DFT results

## gallium zinc oxide (amorphous, 1 Ga per 2 Zn), Zn atom (bonded to 4 O; 2.98 Å from the defect) at interstitial H (charge -1; as H on metal; nearest metals Ga at 1.6 Å, Ga at 2.4 Å, Zn at 3.0 Å, Zn at 3.2 Å and Zn at 3.3 Å)
r2SCAN results
remark: such values missed their lab check; a learned potential made the glass; usually not the lowest form at this charge; includes a lasting rearrangement of the glass
⁶⁷Zn NQCC (C_Q): 15.8 MHz
η (EFG): 0.44

## amorphous phase of In-Ga-Zn-O with 1:2:1 cation stoichiometry, Zn atom (bonded to 4 O at 1.90 to 2.04 Å), melt-quench model no. 6, without defects
HSE06 on r2SCAN geometries results
remark: such values missed their lab check; a learned potential made the glass
⁶⁷Zn NQCC (C_Q): 25.0 MHz

## amorphous In-Zn oxide (In:Zn = 1:5), Zn atom (bonded to 4 O; 3.10 Å from the defect) at an O vacancy holding one H (charge -1; as H on metal; the missing O was bonded to 2 In and 1 Zn; nearest metals In at 1.7 Å, Zn at 1.8 Å, In at 2.6 Å, Zn at 2.8 Å and In at 3.0 Å)
HSE06 on r2SCAN geometries results
remark: such values missed their lab check; a learned potential made the glass; it may ionize in a larger cell; metals trap two of the electrons, and in HSE06 such forms are almost never as stable as charge +1
⁶⁷Zn NQCC (C_Q): 35.1 MHz

## indium zinc oxide (amorphous, 1 In per 3 Zn), Zn atom (bonded to 4 O; 2.85 Å from the defect) at an O vacancy with one H 2.2 Å away (charge -1; as H on metal; the missing O was bonded to 1 In and 3 Zn; the metals nearest to the vacant site are Zn at 1.6 Å, In at 1.9 Å, Zn at 2.1 Å, Zn at 2.2 Å and Zn at 3.2 Å)
HSE06 on r2SCAN geometries results
remark: such values missed their lab check; a learned potential made the glass; the structure isn't a minimum in HSE06; it may ionize in a larger cell; metals trap two of the electrons, and in HSE06 such forms are almost never as stable as charge +1
⁶⁷Zn NQCC (C_Q): 29.6 MHz

## amorphous phase of In-Ga-Zn-O with 1:3:6 cation stoichiometry, Zn atom (bonded to 4 O at 1.93 to 2.03 Å) (the higher in coupling of 2 such), melt-quench model no. 8, without defects
r2SCAN results
remark: such values missed their lab check; a learned potential made the glass
⁶⁷Zn NQCC (C_Q): 25.9 MHz
η (EFG): 0.46

## amorphous In-Zn oxide (In:Zn = 1:2), Zn atom (bonded to 4 O at 1.94 to 2.05 Å) (the higher in coupling of 2 such), defect-free, quenched sample 5
r2SCAN results
remark: such values missed their lab check; a learned potential made the glass
⁶⁷Zn NQCC (C_Q): -11.9 MHz
η (EFG): 0.65

## amorphous phase of In-Ga-Zn-O with 1:1:4 cation stoichiometry, Zn atom (bonded to 4 O at 1.92 to 2.03 Å), melt-quench model no. 6, without defects
HSE06 on r2SCAN geometries results
remark: such values missed their lab check; a learned potential made the glass
⁶⁷Zn NQCC (C_Q): 18.6 MHz

## amorphous phase of In-Ga-Zn-O with 1:3:2 cation stoichiometry, Zn atom (bonded to 4 O; 3.76 Å from the defect) at an O vacancy (charge +2; the missing O was bonded to 2 Ga and 1 Zn; nearest metals Ga at 2.0 Å, Zn at 2.2 Å, Ga at 2.2 Å, Ga at 2.9 Å and Ga at 2.9 Å)
LAK on r2SCAN geometries results
remark: such values missed their lab check; a learned potential made the glass; the sign means little, as η is near 1
⁶⁷Zn NQCC (C_Q): -28.1 MHz

## gallium zinc oxide (amorphous, 2 Ga per 1 Zn), Zn atom (with a share of the trapped electrons; neighbours O at 2.06, 2.09 and 2.10 Å; nearest metal Ga at 2.41 Å; 1.31 Å from the defect) at an O vacancy (charge 0; the missing O was bonded to 2 Ga and 1 Zn; nearest metals Zn at 1.3 Å, Ga at 1.6 Å, Ga at 2.8 Å, Ga at 3.2 Å and Ga at 3.5 Å)
HSE06 on r2SCAN geometries results
remark: such values missed their lab check; a learned potential made the glass; includes a lasting rearrangement of the glass
⁶⁷Zn NQCC (C_Q): -19.4 MHz
η (EFG): 0.36

## amorphous phase of In-Ga-Zn-O with 5:1:6 cation stoichiometry, Zn atom (bonded to 4 O; 3.48 Å from the defect) at interstitial H (charge -1; as H on metal; nearest metals In at 1.8 Å, Ga at 2.2 Å, Zn at 2.6 Å, Zn at 2.7 Å and Ga at 2.9 Å)
LAK on r2SCAN geometries results
remark: such values missed their lab check; a learned potential made the glass; usually not the lowest form at this charge; the sign means little, as η is near 1
⁶⁷Zn NQCC (C_Q): 27.3 MHz

## gallium zinc oxide (amorphous, 1 Ga per 1 Zn), Zn atom (bonded to 4 O; 3.66 Å from the defect) at an O vacancy (charge 0; the missing O was bonded to 2 Ga and 1 Zn; nearest metals Ga at 1.2 Å, Ga at 1.6 Å, Zn at 2.1 Å, Zn at 2.8 Å and Ga at 3.2 Å)
LAK on r2SCAN geometries results
remark: such values missed their lab check; a learned potential made the glass
⁶⁷Zn NQCC (C_Q): 19.7 MHz

## amorphous phase of In-Ga-Zn-O with 2:1:3 cation stoichiometry, Zn atom (bonded to 4 O; 3.73 Å from the defect) at an O vacancy (charge 0; the missing O was bonded to 1 In and 2 Zn; nearest metals Zn at 1.2 Å, In at 1.8 Å, Zn at 2.5 Å, Zn at 3.3 Å and Zn at 3.3 Å)
LAK on r2SCAN geometries results
remark: such values missed their lab check; a learned potential made the glass
⁶⁷Zn NQCC (C_Q): -22.4 MHz

## melt-quenched amorphous InGaZnO$_{4}$ (quench rate 270 K/ps), Zn atom (bonded to 4 O and 1 H; to 5 O without the defect; 1.79 Å from the defect) at an O vacancy with one H 2.3 Å away (charge -1; as H on metal; the missing O was bonded to 2 In and 2 Zn; the metals nearest to the vacant site are Zn at 1.6 Å, In at 1.8 Å, Zn at 1.9 Å, In at 2.3 Å and Ga at 3.4 Å)
HSE06 on r2SCAN geometries results
remark: such values missed their lab check; a learned potential made the glass; it may ionize in a larger cell; metals trap two of the electrons, and in HSE06 such forms are almost never as stable as charge +1
⁶⁷Zn NQCC (C_Q): -7.9 MHz

## amorphous phase of In-Ga-Zn-O with 1:1:2 cation stoichiometry, Zn atom (bonded to 4 O; 3.31 Å from the defect) at an O vacancy with one H 2.1 Å away (charge -1; as H on metal; the missing O was bonded to 1 Ga and 3 Zn; the metals nearest to the vacant site are Ga at 1.5 Å, Zn at 1.7 Å, Zn at 1.8 Å, Zn at 2.0 Å and Zn at 3.3 Å)
r2SCAN results
remark: such values missed their lab check; a learned potential made the glass; it may ionize in a larger cell; metals trap two of the electrons, and in HSE06 such forms are almost never as stable as charge +1
⁶⁷Zn NQCC (C_Q): -20.5 MHz
η (EFG): 0.48

## indium zinc oxide (amorphous, 2 In per 1 Zn), Zn atom (bonded to 4 O; 2.48 Å from the defect) at interstitial H (charge +1; as a hydroxyl; nearest metals Zn at 2.5 Å, In at 2.6 Å, In at 2.6 Å, Zn at 2.7 Å and In at 2.8 Å)
HSE06 on r2SCAN geometries results
remark: such values missed their lab check; a learned potential made the glass
⁶⁷Zn NQCC (C_Q): 23.8 MHz

## amorphous phase of In-Ga-Zn-O with 2:3:1 cation stoichiometry, Zn atom (bonded to 5 O; 2.74 Å from the defect) at interstitial H (charge -1; as a hydroxyl; nearest metals Ga at 2.1 Å, Ga at 2.3 Å, In at 2.4 Å, Zn at 2.7 Å and Zn at 3.2 Å)
HSE06 on r2SCAN geometries results
remark: such values missed their lab check; a learned potential made the glass; the structure isn't a minimum in HSE06; metals trap two of the electrons, and in HSE06 such forms are almost never as stable as charge +1
⁶⁷Zn NQCC (C_Q): -27.3 MHz

## amorphous phase of In-Ga-Zn-O with 3:1:2 cation stoichiometry, Zn atom (bonded to 5 O; 3.78 Å from the defect) (the lower in coupling of 2 such) at an O vacancy with one H 2.8 Å away (charge -1; as H on metal; the missing O was bonded to 2 In, 1 Ga and 1 Zn; the metals nearest to the vacant site are In at 1.5 Å, In at 2.1 Å, Zn at 2.2 Å, Ga at 2.2 Å and Ga at 3.4 Å)
LAK on r2SCAN geometries results
remark: such values missed their lab check; a learned potential made the glass; metals trap two of the electrons, and in HSE06 such forms are almost never as stable as charge +1
⁶⁷Zn NQCC (C_Q): -25.3 MHz

## gallium zinc oxide (amorphous, 1 Ga per 5 Zn), Zn atom (bonded to 4 O; 3.49 Å from the defect) at interstitial H (charge -1; as H on metal; nearest metals Zn at 1.7 Å, Zn at 1.7 Å, Zn at 2.2 Å, Zn at 2.8 Å and Zn at 3.4 Å)
HSE06 on r2SCAN geometries results
remark: such values missed their lab check; a learned potential made the glass; usually not the lowest form at this charge; the sign means little, as η is near 1
⁶⁷Zn NQCC (C_Q): 19.7 MHz

## amorphous phase of In-Ga-Zn-O with 10:1:1 cation stoichiometry, Zn atom (neighbours O at 1.94, 1.94, 1.96 and 2.17 Å; nearest metal In at 2.97 Å; 2.18 Å from the defect) at an O vacancy (charge +2; the missing O was bonded to 2 In and 2 Zn; nearest metals Zn at 2.2 Å, In at 2.3 Å, In at 2.5 Å, Zn at 2.5 Å and In at 3.4 Å)
LAK on r2SCAN geometries results
remark: such values missed their lab check; a learned potential made the glass
⁶⁷Zn NQCC (C_Q): 33.3 MHz
η (EFG): 0.53